DFT results

At the optB86b-vdW level, orthorhombic ordered InP0.5As0.5 (110) (Pmn21, no. 31) (8.2 Å film) shows an EA of 4.2 eV.
According to DD-RSH-CAM, a Si atom occupying a Bi lattice site (Si_Bi) in rhombohedral SrBi2Al2O7 (R32, no. 155) (1 in 8) has a theoretical widest band gap in the vicinity of the Fermi level of 3.901 eV, a theoretical E_LUMO − E_HOMO of 3.901 eV, a total spin moment per cell of 1 Bohr magnetons and a max. atomic spin moment ms of 0.223 Bohr magnetons.
At the r2SCAN+D4 level, tetragonal ordered Mg0.2Cd0.8O (110) (I4/mmm, no. 139) (4.6 Å film) shows an EA of 4.1 eV.
According to r2SCAN+D3(BJ), orthorhombic Ag2CdGeSe2Te2 (Fmm2, no. 42) has a theoretical E_LUMO − E_HOMO of 0.029 eV.